compound & system & functional & remark & apparent activation energy relative to the separated reactants [eV] & transition-state energy relative to the adsorbed state [eV] & shift of the transition-state energy by the inhibitor, inhibited less uninhibited surface, each at its best site [eV] & final-state energy with products adsorbed, relative to reactants at infinite separation [eV] & reaction energy from the separated reactants to the separated products [eV] \\
\hline
a-SiO₂ with a surface OH coverage of 4.1 per nm² & reaction Mo(CO)6 → Mo(CO)5* + CO at a full inhibitor layer of benzotriazole (bound by benzotriazole + OH* → C6H4N3* + H2O; 2.1 per nm²), less one molecule per cell,, in-plane cell area 1.45 nm² & HSE06-D3(BJ)//r2SCAN+rVV10 & not checked against measurements; one patch of a glass that a learned potential made; the reference layer relaxed to a lower form; the slab has a lower form & 0.70 & 1.36 & 0.45 & 0.08 & 0.37 \\